{"compound": "rock-salt HfN", "space_group": "Fm-3m", "system": "(001) surface, 13.6 Å film", "method": "RPBE", "density of states within about 0.2 eV of the Fermi level [states/eV per atom]": 0.274}
{"compound": "VW2N3", "space_group": "Amm2", "system": "(010) surface, 4.3 Å thick film", "method": "GGA-PBE", "density of states within about 0.2 eV of the Fermi level [states/eV per atom]": 0.679}
{"compound": "Ti2SiGe", "space_group": "P-6m2", "method": "GGA-PBEsol", "remark": "doubtful", "density of states within about 0.2 eV of the Fermi level [states/eV per atom]": 0.493}
{"compound": "bcc indium", "system": "(111) surface, 18.7 Å thick film", "method": "GGA-PBE", "remark": "doubtful", "density of states within about 0.2 eV of the Fermi level [states/eV per atom]": 0.373}
{"compound": "RhCuAl4", "space_group": "I422", "system": "(100) surface, 9.1 Å thick film", "method": "GGA-PBE", "remark": "doubtful", "density of states within about 0.2 eV of the Fermi level [states/eV per atom]": 0.396}
{"compound": "MgLiSn", "space_group": "F-43m", "system": "(110) surface, 4.5 Å thick film", "method": "GGA-PBE", "density of states within about 0.2 eV of the Fermi level [states/eV per atom]": 0.802}
{"compound": "Hf2NbN3", "space_group": "Immm", "system": "(001) surface, 14.2 Å thick film", "method": "GGA-PBEsol", "density of states within about 0.2 eV of the Fermi level [states/eV per atom]": 0.445}
{"compound": "CdSe", "system": "(110) film, about 8 Å thick, with Te for the outermost Se", "method": "GGA-PBEsol", "density of states within about 0.2 eV of the Fermi level [states/eV per atom]": 0.261}
{"compound": "Ta3Mo3N4", "space_group": "P4mm", "system": "(110) surface, 4.3 Å thick film", "method": "GGA-PBEsol", "density of states within about 0.2 eV of the Fermi level [states/eV per atom]": 0.876}
{"compound": "HfTi3", "space_group": "Imm2", "method": "GGA-PBEsol", "density of states within about 0.2 eV of the Fermi level [states/eV per atom]": 1.060, "mean Fermi velocity [10⁵ m/s]": 2.623}
{"compound": "Ca3Hg2", "system": "film, in (100) orientation,, about 8 Å thick, with thallium in place of the outermost mercury", "method": "GGA-PBEsol", "density of states within about 0.2 eV of the Fermi level [states/eV per atom]": 0.977}
{"compound": "Th2Al", "system": "(101) film, about 11 Å thick, with Y for the outermost Th", "method": "GGA-PBEsol", "density of states within about 0.2 eV of the Fermi level [states/eV per atom]": 1.214}
{"compound": "AlCu", "space_group": "P-6m2", "system": "(11-20) surface, 11.0 Å thick film", "method": "DFT-LDA", "density of states within about 0.2 eV of the Fermi level [states/eV per atom]": 0.277}
{"compound": "W2MoSi6", "space_group": "Immm", "method": "WC", "remark": "doubtful", "density of states within about 0.2 eV of the Fermi level [states/eV per atom]": 0.089}
{"compound": "Hf2VS4Se2", "space_group": "Cm", "system": "two-dimensional structure, 1L nanosheet", "method": "PBE+D3(BJ)", "density of states within about 0.2 eV of the Fermi level [states/eV per atom]": 0.500, "spin polarisation near the Fermi level [%]": 86.79, "largest spin moment on one atom [μB]": 1.091}
{"compound": "L12 LaPd3", "space_group": "Pm-3m", "system": "(111) surface, 12.2 Å film", "method": "GGA-PBEsol", "density of states within about 0.2 eV of the Fermi level [states/eV per atom]": 0.332}
{"compound": "B1 tantalum carbide", "system": "(001) surface, 8.9 Å thick film", "method": "r²SCAN", "density of states within about 0.2 eV of the Fermi level [states/eV per atom]": 0.273}
{"compound": "LuTaS2Se2", "space_group": "Pm", "method": "DFT-LDA", "density of states within about 0.2 eV of the Fermi level [states/eV per atom]": 0.143}
{"compound": "TlBi", "space_group": "F-43m", "system": "(110) surface, 14.5 Å film", "method": "r2SCAN+SOC", "remark": "doubtful: the cells may differ in a second way, such as a distortion that only some of them made, so their differences needn't come from the stated change", "density of states within about 0.2 eV of the Fermi level [states/eV per atom]": 0.175}
{"compound": "TiMo5", "space_group": "P2/m", "system": "(100) surface, 10.9 Å film", "method": "GGA-PBEsol", "density of states within about 0.2 eV of the Fermi level [states/eV per atom]": 0.886}
{"compound": "Ta2NbC3", "space_group": "Immm", "system": "(010) surface, 8.9 Å thick film", "method": "GGA-PBE", "remark": "doubtful", "density of states within about 0.2 eV of the Fermi level [states/eV per atom]": 0.278}
{"compound": "Nb2Cr2CN", "space_group": "P4mm", "system": "(110) surface, 6.4 Å thick film", "method": "GGA-PBEsol", "remark": "doubtful", "density of states within about 0.2 eV of the Fermi level [states/eV per atom]": 0.645}
{"compound": "HfZr", "space_group": "P-6m2", "system": "(11-20) surface, 6.4 Å thick film", "method": "GGA-PBE", "remark": "doubtful", "density of states within about 0.2 eV of the Fermi level [states/eV per atom]": 1.107}
{"compound": "α-silver(II) fluoride", "system": "two-dimensional structure, 1L nanosheet", "method": "PBE+D3", "density of states within about 0.2 eV of the Fermi level [states/eV per atom]": 0.834}